{"compound": "sodium orthoplumbate", "space_group": "P-1, no. 2", "method": "PBE+D3(BJ)", "calculated bandgap energy [eV]": 1.46}
{"compound": "CdZn3S2Se2", "space_group": "P3m1, no. 156", "system": "under an applied pressure of 8 GPa", "method": "GGA-PBE", "remark": "doubtful", "average ε∞": 6.698}
{"compound": "BaAg2ZrTe4", "space_group": "Cmm2, no. 35", "method": "GGA-PBE", "cell length a [Å]": 8.818, "unit cell dimension b [Å]": 10.61, "unit cell dimension c [Å]": 6.083, "volumetric mass density [g/cc]": 5.569, "mean nearest-neighbor separation [Å]": 2.847}
{"compound": "distrontium cuprate", "space_group": "Immm, no. 71", "system": "uniaxial [010] strain of +1.5%", "method": "r²SCAN", "D(E) averaged from about 0.2 eV below to about 0.2 eV above EF [states/eV per atom]": 0.115, "energy difference ΔE with respect to the unstrained lattice [meV per atom]": 1.605, "longitudinal stress in uniaxial tension (+) or compression (−) [GPa]": 2.466}